First-principles data

formula	symmetry	functional	remark	largest atomic moment [μB]	magnetisation [T]	size of the spin polarisation at Fermi level [%]	lead of parallel spins over the best other order [meV per magnetic atom]
Fe5Ni7	No. 123	r²SCAN	-	3.14	1.70	49	45
FeZn	No. 123	r²SCAN	-	2.73	1.18	39	49
Mn7Fe	No. 225	r²SCAN	-	3.84	1.19	84	-178
HoFeC2	No. 38	r²SCAN	4f moments left out	1.65	0.00	0.00	-12